According to PET-OMat-S (machine-learned potential), hafnium titanium ruthenium nitride (Hf2TiRuN4) in Pmmm has a formation energy per atom of -1.21 eV/atom.

At the r2SCAN+rVV10 level, ordered W0.5Mo0.5S2 in P-6m2 (remark: doubtful: it includes the strain energy of another functional's geometry) shows a formation energy per atom of -1.01 eV/atom.

According to SevenNet-0+D3(BJ) (machine-learned potential), scandium lead tantalum oxide (ScPb2TaO6) in Amm2 has a formation energy per atom of -2.45 eV/atom.

At the PET-OMat-S+D3(BJ) (machine-learned potential) level, ordered HgS0.5Se0.5 in Cc shows a formation energy per atom of -0.17 eV/atom.